Computed values

compound; symmetry; case; theory; remark; result
β-Si3N4; P63/m; interstitial Ag, net spin 0 μB at charge +1 and 1 μB at charge 0; HSE06; -; "mass-weighted displacement ΔQ between the charge states (+1/0) 1.21 amu^½ Å; largest displacement of an atom between the charge states (+1/0) 0.14 Å"
α-quartz SiO2; -; As_{Si}–v_{O} complex, total magnetization (μB): 0 for q = +1, 1 for q = 0, metastable minimum for q = +1; DD-r²SCAN; -; "mass-weighted displacement ΔQ between the charge states (+1/0) 7.20 amu^½ Å; largest displacement of an atom between the charge states (+1/0) 0.60 Å"
InGaZnO4; P2/m; P_{O}, cation-ordered model, O sublattice site surrounded by 3 In + 1 Zn at 2.12 Å on average, spin moment 0 μB at charge +7 and 1 μB at charge +6, higher-energy local minimum at charge +7; r²SCAN; "it has rearranged away from the named sites; one charge is never the lowest (negative U); an unsure charge correction; one charge would lose its carrier to a band"; "mass-weighted displacement ΔQ between the charge states (+7/+6) 10.76 amu^½ Å; largest displacement of an atom between the charge states (+7/+6) 0.72 Å"
Si; -; v_{Si}–F_{i} complex, total spin moment of 1 μB in the 0 charge state and 2 μB in the -1 charge state; HISS; the spin is unsure; "mass-weighted displacement ΔQ between the charge states (0/-1) 3.99 amu^½ Å; largest displacement of an atom between the charge states (0/-1) 0.38 Å"
monoclinic HfO2; P21/c; interstitial H next to interstitial H, net spin 1 μB at charge -1 and 0 μB at charge -2, in a metastable form at charge -2; DD-r²SCAN; "one charge is never the lowest (negative U); the pair isn't bound at some charges"; "mass-weighted displacement ΔQ between the charge states (-1/-2) 4.70 amu^½ Å; largest displacement of an atom between the charge states (-1/-2) 0.93 Å"
GaN; -; v_{N}, total spin moment of 0 μB in the +3 charge state and 1 μB in the +2 charge state; DD-r²SCAN; one charge is never the lowest (negative U); "mass-weighted displacement ΔQ between the charge states (+3/+2) 3.76 amu^½ Å; largest displacement of an atom between the charge states (+3/+2) 0.22 Å"
GaP; -; W_{Ga}, total spin moment of 2 μB in the +1 charge state and 1 μB in the 0 charge state; HSE06; -; "mass-weighted displacement ΔQ between the charge states (+1/0) 1.01 amu^½ Å; largest displacement of an atom between the charge states (+1/0) 0.03 Å"
O DB with two Hf back bonds near the amorphous HfO2/monolayer MoS2 interface; -; distance from interface 1 into the amorphous HfO2: 1.2 Å; HSE06+D3(BJ); "one site in one model; a metastable level; the glass itself may hold the carrier; this method missed its lab check; includes rebonding"; mass-weighted displacement ΔQ between the charge states (+1/0) 9.7 amu^½ Å
ordered Hf0.5Zr0.5O2; Pc; W_{Hf}, total spin moment of 1 μB in the +1 charge state and 2 μB in the 0 charge state; DD-r²SCAN; -; "mass-weighted displacement ΔQ between the charge states (+1/0) 1.58 amu^½ Å; largest displacement of an atom between the charge states (+1/0) 0.11 Å"
4H-SiC; P63mc; S on Si's site, on the quasi-cubic site of Si, net spin 1 μB at charge +1 and 0 μB at charge 0; HISS; the same atoms are lower as another defect; "mass-weighted displacement ΔQ between the charge states (+1/0) 0.93 amu^½ Å; largest displacement of an atom between the charge states (+1/0) 0.10 Å"
O vacancy near the amorphous HfO2/amorphous InGaZnO4 interface; -; site in the amorphous InGaZnO4 film, 0.1 Å off interface 2, bonds to 2 hafnium, 1 indium and 1 zinc; HSE06; "one site in one model; one charge is only metastable; a nearby site is lower; a lower state of another sort isn't counted; a lower structure may be missing; this method missed its lab check; includes rebonding"; mass-weighted displacement ΔQ between the charge states (+2/0) 16.7 amu^½ Å
Si DB backed by three O atoms near the Si(001)/SiO2 interface; -; distance from interface 1 into the amorphous SiO2: 3.1 Å; HSE06; "one site in one model; this method missed its lab check; includes rebonding"; mass-weighted displacement ΔQ between the charge states (+1/0) 7.8 amu^½ Å
GaAs; -; Pt_{Ga}, total spin moment of 2 μB in the +1 charge state and 3 μB in the 0 charge state; HISS; the spin is unsure; "mass-weighted displacement ΔQ between the charge states (+1/0) 2.02 amu^½ Å; largest displacement of an atom between the charge states (+1/0) 0.08 Å"
bixbyite In2O3; -; Be_{In}, indium site having 6 oxygen neighbours, mean distance 2.19 Å, excess of spin-up over spin-down worth 2 μB at charge +1 and 1 μB at charge 0; r²SCAN; the same atoms are lower as another defect; "mass-weighted displacement ΔQ between the charge states (+1/0) 2.43 amu^½ Å; largest displacement of an atom between the charge states (+1/0) 0.14 Å"
an O vacancy near the interface of SiO2 on Si0.75Ge0.25(001) strained to Si; -; 2.7 Å into the amorphous SiO2 from interface 1, at a site bonded to 2 Si; HSE06; "one site in one model; one charge is only metastable; not converged with the cell's size; this method missed its lab check"; mass-weighted displacement ΔQ between the charge states (+2/+1) 4.1 amu^½ Å
zinc-blende Si0.5Ge0.5; F-43m; Fe_{Si}, atomically ordered alloy, net magnetization 4 μB/cell (q = 0), 5 μB/cell (q = -1); r²SCAN; "the spin is unsure; depends on the cell's size"; "mass-weighted displacement ΔQ between the charge states (0/-1) 0.80 amu^½ Å; largest displacement of an atom between the charge states (0/-1) 0.03 Å"